formula, system, theory, remark, result
"Si-O bond breaking by HF (aqueous, SiO_xN_y cluster model Si(NH2)(OH)2-OSiH3)", "3 extra explicit H2O, [etchant] = 1 M, associative pathway", ωB97M-V/SMD//B3LYP-D4, this method missed its lab check, electronic energy of the reactant complex relative to the separated reactants -63.1 kJ/mol; electronic energy of the first transition state relative to the separated reactants (Si-F forms) -56.3 kJ/mol; electronic energy of the first intermediate relative to the separated reactants (adduct) -115.5 kJ/mol; electronic energy of the second transition state relative to the separated reactants (Si-O forms) -70.7 kJ/mol; electronic energy of the second intermediate relative to the separated reactants (adduct) -83.2 kJ/mol; electronic energy of the third transition state relative to the separated reactants (3 H transfers) -40.5 kJ/mol
aqueous cleavage of the Hf-O bond of Hf(OH)3-OAl(OH)2(H2O) (a cluster model of doped or mixed HfO2) by F⁻, "microsolvated by 3 extra waters, 1 mol/L etchant, metal binds the entering ligand first", ωB97M-V/SMD//B3LYP-D4, "this method missed its lab check; includes the metal's uptake of water; the metal may hold too few waters; forms with a further bridge, which can be much lower, were left out", electronic energy of the reactant complex relative to the separated reactants -157.4 kJ/mol; electronic energy of the first transition state relative to the separated reactants (Hf-F forms) -125.0 kJ/mol; electronic energy of the intermediate relative to the separated reactants (with the bond whole and a new group other than water on the metal) -182.0 kJ/mol; electronic energy of the second transition state relative to the separated reactants (Hf-O breaks) -131.5 kJ/mol; electronic energy of the product complex relative to the separated reactants -172.2 kJ/mol
the aqueous cleavage of the Si-O bond of Si(OH)3-OSO2OH (a cluster model of SiO2 in sulfuric acid) by H3PO4, "3 further explicit waters, etchant at 1 mol/L, associative path", ωB97M-V/SMD//B3LYP-D4, this method missed its lab check, electronic energy of the reactant complex relative to the separated reactants -97.8 kJ/mol; electronic energy of the first transition state relative to the separated reactants (Si-O forms) -62.9 kJ/mol; electronic energy of the intermediate relative to the separated reactants (adduct) -62.4 kJ/mol; electronic energy of the second transition state relative to the separated reactants (Si-O breaks and H transfer) -60.9 kJ/mol; electronic energy of the product complex relative to the separated reactants -104.4 kJ/mol
reaction in which HO2⁻ in water oxidizes the silicon–silicon bond of the Si model cluster SiH2(OH)-SiH2SiH3, "3 additional explicit water molecules, 1 M etchant, stepwise oxidation", ωB97M-V/SMD//B3LYP-D4, this method missed its lab check, "electronic energy of the reactant complex relative to the separated reactants -72.5 kJ/mol; electronic energy of the first transition state relative to the separated reactants (Si-O forms) -46.7 kJ/mol; electronic energy of the intermediate relative to the separated reactants (adduct) -69.4 kJ/mol; electronic energy of the second transition state relative to the separated reactants (Si-O forms, Si-Si breaks, O-O breaks and H transfer) -48.1 kJ/mol; electronic energy of the product complex relative to the separated reactants -599.3 kJ/mol"
the aqueous cleavage of the Si-N bond of Si(OH)3-NHSiH3 (a cluster model of silicon nitride) by HF with H3O⁺, "3 further explicit waters, etchant at 1 mol/L, its parts already together, associative path", ωB97M-V/SMD//B3LYP-D4, this method missed its lab check, electronic energy of the reactant complex relative to the separated reactants -54.1 kJ/mol; electronic energy of the first transition state relative to the separated reactants (Si-F forms and H transfer) -44.1 kJ/mol; electronic energy of the intermediate relative to the separated reactants (adduct) -106.6 kJ/mol; electronic energy of the second transition state relative to the separated reactants (Si-N breaks) -83.7 kJ/mol; electronic energy of the product complex relative to the separated reactants -140.4 kJ/mol
wet-etch step in which HF and H3O⁺ in water jointly break the Zr-O bond of the ZrO2 cluster model ZrF3-OZr(OH)3, "pathway with the new ligand coordinating to the metal first, 3 additional explicit waters, preformed etchant complex at 1 mol/L", ωB97M-V/SMD//B3LYP-D4, "this method missed its lab check; includes the metal's uptake of water; the metal may hold too few waters; forms with a further bridge, which can be much lower, were left out", electronic energy of the reactant complex relative to the separated reactants -225.4 kJ/mol; electronic energy of the first transition state relative to the separated reactants (Zr-F forms) -194.9 kJ/mol; electronic energy of the first intermediate relative to the separated reactants (with the bond whole and a new group other than water on the metal) -262.1 kJ/mol; electronic energy of the second transition state relative to the separated reactants (2 H transfers) -208.4 kJ/mol; electronic energy of the second intermediate relative to the separated reactants (with the bond whole and a new group other than water on the metal) -225.5 kJ/mol; electronic energy of the third transition state relative to the separated reactants (Zr-O breaks) -199.5 kJ/mol
"cleavage of the Zn–O bond of the Zn(OH)(H2O)2–OZn(OH)(H2O)2 cluster by NH3 in aqueous solution (model of In, Ga, Zn or Sn oxide, e.g. IGZO or ITO)", "microsolvated by 3 extra waters, 1 mol/L etchant, metal binds the entering ligand first", ωB97M-V/SMD//B3LYP-D4, "this method missed its lab check; includes the metal's uptake of water; the metal may hold too few waters; forms with a further bridge, which can be much lower, were left out", electronic energy of the reactant complex relative to the separated reactants -82.5 kJ/mol; electronic energy of the first transition state relative to the separated reactants (Zn-N forms) -56.8 kJ/mol; electronic energy of the intermediate relative to the separated reactants (with the bond whole and a new group other than water on the metal) -115.8 kJ/mol; electronic energy of the second transition state relative to the separated reactants (Zn-O breaks) -71.2 kJ/mol; electronic energy of the product complex relative to the separated reactants -90.6 kJ/mol
aqueous cleavage of the Si-Si bond of SiH3-SiH3 (a cluster model of silicon) by HF with HCl, "with 3 extra waters treated explicitly, 1 mol L⁻¹ preassembled etchant, direct pathway involving no adduct", ωB97M-V/SMD//B3LYP-D4, this method missed its lab check, "electronic energy of the reactant complex relative to the separated reactants -19.7 kJ/mol; electronic energy of the transition state relative to the separated reactants (Si-F forms, Si-Si breaks and 2 H transfers) 73.7 kJ/mol; electronic energy of the product complex relative to the separated reactants -117.6 kJ/mol"
the aqueous cleavage of the Si-F bond of Si(SiH3)3-F (a cluster model of silicon after a halogen's etch) by water (helped by NH4⁺), "3 further explicit waters, etchant at 1 mol/L, direct path with no adduct", ωB97M-V/SMD//B3LYP-D4, this method missed its lab check, "electronic energy of the reactant complex relative to the separated reactants -36.6 kJ/mol; electronic energy of the transition state relative to the separated reactants (Si-O forms, Si-F breaks and 4 H transfers) 18.2 kJ/mol; electronic energy of the product complex relative to the separated reactants -14.8 kJ/mol"
aqueous cleavage of the Si-O bond of Si(OH)3-OH by two HF, "microsolvated by 3 additional H2O, c(preassociated etchant) = 1 mol/L, associative path", ωB97M-V/SMD//B3LYP-D4, this method missed its lab check, electronic energy of the reactant complex relative to the separated reactants -40.5 kJ/mol; electronic energy of the first transition state relative to the separated reactants (Si-F forms and H transfer) -15.3 kJ/mol; electronic energy of the first intermediate relative to the separated reactants (adduct) -34.1 kJ/mol; electronic energy of the second transition state relative to the separated reactants (3 H transfers) -29.1 kJ/mol; electronic energy of the second intermediate relative to the separated reactants (adduct) -54.2 kJ/mol; electronic energy of the third transition state relative to the separated reactants (Si-O breaks) -44.1 kJ/mol
aqueous Si-O scission with F⁻ as the etching species (Si(OSiH3)2(OH)-OH cluster for SiO2), "3 extra explicit H2O, [etchant] = 1 M, associative pathway", ωB97M-V/SMD//B3LYP-D4, this method missed its lab check, electronic energy of the reactant complex relative to the separated reactants -61.4 kJ/mol; electronic energy of the first transition state relative to the separated reactants (Si-F forms) -44.6 kJ/mol; electronic energy of the intermediate relative to the separated reactants (adduct) -61.8 kJ/mol; electronic energy of the second transition state relative to the separated reactants (Si-O breaks and 2 H transfers) 6.2 kJ/mol; electronic energy of the product complex relative to the separated reactants -44.8 kJ/mol
the aqueous oxidation of the Si-Si bond of Si(AsH2)(SiH3)(OH)-SiH3 (a cluster model of silicon with arsenic) by HO2⁻, "3 further explicit waters, etchant at 1 mol/L, multistep oxidation", ωB97M-V/SMD//B3LYP-D4, this method missed its lab check, "electronic energy of the reactant complex relative to the separated reactants -72.7 kJ/mol; electronic energy of the first transition state relative to the separated reactants (Si-O forms) -46.5 kJ/mol; electronic energy of the intermediate relative to the separated reactants (adduct) -72.7 kJ/mol; electronic energy of the second transition state relative to the separated reactants (Si-O forms, Si-Si breaks, O-O breaks and H transfer) -45.3 kJ/mol; electronic energy of the product complex relative to the separated reactants -596.6 kJ/mol"
aqueous reaction of water with the Y2O3 model cluster Y(OH)2(H2O)-OY(OH)2(H2O) that breaks the Y–O bond, "pure-water hydrolysis, 3 explicit water molecules added", ωB97M-V/SMD//B3LYP-D4, "this method missed its lab check; includes the metal's uptake of water; the metal may hold too few waters; forms with a further bridge, which can be much lower, were left out", electronic energy of the reactant complex relative to the separated reactants -125.1 kJ/mol; electronic energy of the transition state relative to the separated reactants (Y-O breaks) -81.7 kJ/mol; electronic energy of the product complex relative to the separated reactants -86.5 kJ/mol
the aqueous cleavage of the Ga-P bond of Ga(OH)2(H2O)-PH2 (a cluster model of GaP) by water, "1 further explicit water, in pure water, hydrolysis", ωB97M-V/SMD//B3LYP-D4, this method missed its lab check; includes the metal's uptake of water; the metal may hold too few waters, electronic energy of the reactant complex relative to the separated reactants -45.7 kJ/mol; electronic energy of the first transition state relative to the separated reactants (3 H transfers) 38.2 kJ/mol; electronic energy of the intermediate relative to the separated reactants (with the bond whole and no new group other than water on the metal) -19.2 kJ/mol; electronic energy of the second transition state relative to the separated reactants (Ga-O forms and Ga-P breaks) 14.0 kJ/mol; electronic energy of the product complex relative to the separated reactants -30.7 kJ/mol
aqueous oxidation of the Si-As bond of Si(OH)3-AsH2 (a cluster model of arsenic-doped silicon) by peracetic acid, "3 additional explicit water molecules, 1 M etchant, stepwise oxidation", ωB97M-V/SMD//B3LYP-D4, this method missed its lab check, electronic energy of the reactant complex relative to the separated reactants -42.0 kJ/mol; electronic energy of the first transition state relative to the separated reactants (As-O forms and O-O breaks) 27.5 kJ/mol; electronic energy of the first intermediate relative to the separated reactants (with the bond whole after the oxidant has split) -307.2 kJ/mol; electronic energy of the second transition state relative to the separated reactants (Si-O forms) -293.3 kJ/mol; electronic energy of the second intermediate relative to the separated reactants (adduct after the oxidant has split) -326.1 kJ/mol; electronic energy of the third transition state relative to the separated reactants (Si-As breaks) -313.0 kJ/mol
oxidation by H2O2(aq) combined with H3O⁺ of the silicon-germanium bond in the Si(GeH3)(OH)2-GeH3 cluster used to model SiGe, "multi-step oxidation pathway, 3 extra explicit waters, 1 mol L⁻¹ pre-associated etchant", ωB97M-V/SMD//B3LYP-D4, this method missed its lab check, "electronic energy of the reactant complex relative to the separated reactants -53.2 kJ/mol; electronic energy of the first transition state relative to the separated reactants (Si-O forms and 2 H transfers) -0.6 kJ/mol; electronic energy of the intermediate relative to the separated reactants (adduct) -12.9 kJ/mol; electronic energy of the second transition state relative to the separated reactants (Ge-O forms, Si-Ge breaks, O-O breaks and H transfer) 24.3 kJ/mol; electronic energy of the product complex relative to the separated reactants -531.2 kJ/mol"
cleavage of the Si–O bond by H3PO4 in water for the Si(OSiH3)3-OSiH3 cluster model of SiO2, "3 extra explicit H2O, [etchant] = 1 M, associative pathway", ωB97M-V/SMD//B3LYP-D4, this method missed its lab check, electronic energy of the reactant complex relative to the separated reactants -39.1 kJ/mol; electronic energy of the first transition state relative to the separated reactants (Si-O forms) -21.4 kJ/mol; electronic energy of the first intermediate relative to the separated reactants (adduct) -27.4 kJ/mol; electronic energy of the second transition state relative to the separated reactants (H transfer) -8.4 kJ/mol; electronic energy of the second intermediate relative to the separated reactants (adduct) -10.0 kJ/mol; electronic energy of the third transition state relative to the separated reactants (Si-O breaks) -8.6 kJ/mol
the aqueous cleavage of the Ge-Si bond of GeH(GeH3)(SiH3)-SiH3 (a cluster model of SiGe) by OH⁻, "3 further explicit waters, etchant at 1 mol/L, direct path with no adduct", ωB97M-V/SMD//B3LYP-D4, this method missed its lab check, electronic energy of the reactant complex relative to the separated reactants -23.7 kJ/mol; electronic energy of the intermediate relative to the separated reactants (with the bond broken and a new group on the center) 51.7 kJ/mol; electronic energy of the second transition state relative to the separated reactants (H transfer) 75.2 kJ/mol; electronic energy of the product complex relative to the separated reactants -16.7 kJ/mol
Si–C bond cleavage in the SiC or SiCO cluster model Si(OH)3-CH2SiH3 by HF in aqueous solution, "with 4 extra water molecules treated explicitly, 1 mol L⁻¹ etchant, via a dissociative pathway", ωB97M-V/SMD//B3LYP-D4, this method missed its lab check, electronic energy of the reactant complex relative to the separated reactants -44.7 kJ/mol; electronic energy of the first transition state relative to the separated reactants (Si-C breaks and 2 H transfers) 106.0 kJ/mol; electronic energy of the intermediate relative to the separated reactants (with the bond broken and nothing in its place) 72.2 kJ/mol; electronic energy of the second transition state relative to the separated reactants (Si-F forms and 2 H transfers) 82.6 kJ/mol; electronic energy of the product complex relative to the separated reactants -142.4 kJ/mol
aqueous etch step in which the Si-O bond of the Hf-silicate cluster Si(OH)3-OHf(OH)3 is acid-hydrolyzed with H3O⁺, "3 extra explicit H2O, [etchant] = 1 M, associative pathway", ωB97M-V/SMD//B3LYP-D4, "this method missed its lab check; includes the metal's uptake of water; the metal may hold too few waters; forms with a further bridge, which can be much lower, were left out", electronic energy of the reactant complex relative to the separated reactants -156.8 kJ/mol; electronic energy of the first transition state relative to the separated reactants (Si-O forms) -83.6 kJ/mol; electronic energy of the first intermediate relative to the separated reactants (adduct) -89.1 kJ/mol; electronic energy of the second transition state relative to the separated reactants (H transfer) -86.7 kJ/mol; electronic energy of the second intermediate relative to the separated reactants (adduct) -109.1 kJ/mol; electronic energy of the third transition state relative to the separated reactants (Si-O breaks) -90.0 kJ/mol
rupture of the Si–O linkage of Si(OH)3-OSiH3 (a molecular model of SiO2) on attack by HF together with H3PO4 in water, "microsolvated by 3 additional H2O, c(preassociated etchant) = 1 mol/L, associative path", ωB97M-V/SMD//B3LYP-D4, this method missed its lab check, electronic energy of the reactant complex relative to the separated reactants -48.1 kJ/mol; electronic energy of the first transition state relative to the separated reactants (Si-F forms) -23.0 kJ/mol; electronic energy of the first intermediate relative to the separated reactants (adduct) -41.0 kJ/mol; electronic energy of the second transition state relative to the separated reactants (H transfer) -34.0 kJ/mol; electronic energy of the second intermediate relative to the separated reactants (adduct) -39.4 kJ/mol; electronic energy of the third transition state relative to the separated reactants (Si-O breaks) -21.0 kJ/mol
aqueous cleavage of the Si-O bond of Si(CH2Cl)(OH)2-OSiH3 (a cluster model of a low-k film or a silane's monolayer) by HF2⁻, "3 extra explicit H2O, [etchant] = 1 M, associative pathway", ωB97M-V/SMD//B3LYP-D4, this method missed its lab check, electronic energy of the reactant complex relative to the separated reactants -50.8 kJ/mol; electronic energy of the first transition state relative to the separated reactants (Si-F forms and H transfer) -16.9 kJ/mol; electronic energy of the intermediate relative to the separated reactants (adduct) -41.7 kJ/mol; electronic energy of the second transition state relative to the separated reactants (Si-O breaks and H transfer) -25.5 kJ/mol; electronic energy of the product complex relative to the separated reactants -53.1 kJ/mol
Si–O bond cleavage in the low-k organosilicate cluster model Si(CH3)3–OSiH3 by F⁻ with NH4⁺ in aqueous solution, "microsolvated by 3 additional H2O, c(preassociated etchant) = 1 mol/L, associative path", ωB97M-V/SMD//B3LYP-D4, this method missed its lab check, electronic energy of the reactant complex relative to the separated reactants -29.4 kJ/mol; electronic energy of the first transition state relative to the separated reactants (Si-F forms) 17.0 kJ/mol; electronic energy of the intermediate relative to the separated reactants (adduct) 9.4 kJ/mol; electronic energy of the second transition state relative to the separated reactants (Si-O breaks) 19.8 kJ/mol; electronic energy of the product complex relative to the separated reactants -3.7 kJ/mol
aqueous Si–N hydrolysis of the Si(OH)3-NH2 cluster model of SiN_x with water as the attacking species, "associative pathway in pure water, 2 extra explicit H2O", ωB97M-V/SMD//B3LYP-D4, this method missed its lab check, electronic energy of the reactant complex relative to the separated reactants -49.6 kJ/mol; electronic energy of the first transition state relative to the separated reactants (Si-O forms and 2 H transfers) 6.6 kJ/mol; electronic energy of the intermediate relative to the separated reactants (adduct) -78.8 kJ/mol; electronic energy of the second transition state relative to the separated reactants (Si-N breaks) -58.6 kJ/mol; electronic energy of the product complex relative to the separated reactants -87.6 kJ/mol